Computed values

[a mean-field microkinetic model on optB88-vdW//rev-vdW-DF2 (worse than guessing on published processes)] Ir growth on Ir(100) by thermal ALD with alternating pulses of Ir(Cp)(COD) and CH3OH, doses: 10 Pa for 2 s then 100 Pa for 10 s, with 5 s purges, cod: 1,5-cyclooctadiene (remark: this model missed its lab check; the model has no sink for the precursor's carbon, so any that stays limits growth; no growth of Ir, with solid C favoured; that may be false, as this functional puts deposition too far uphill): net GPC (Ir, 100 °C) = 0.00 atoms/nm², net GPC (Ir, 200 °C) = 0.00 atoms/nm², net GPC (Ir, 300 °C) = 0.00 atoms/nm², net GPC (Ir, 400 °C) = 0.00 atoms/nm²
[a mean-field microkinetic model on RPBE//rev-vdW-DF2 (worse than guessing on published processes)] thermal ALD of IrAl on Al/Ir-terminated IrAl(110) from IrCp(CO)2, then AlH3(N(CH3)3), doses: 10 Pa for 2 s then 100 Pa for 10 s, with 5 s purges (remark: this model missed its lab check; the model has no sink for the precursor's carbon, so any that stays limits growth; the cycles deposit an excess of the co-reactant's metal, with solid C favoured; the co-reactant alone keeps depositing its own metal): net GPC (Ir, 200 °C) = 0.0069 atoms/nm², net GPC (Ir, 300 °C) = 0.073 atoms/nm²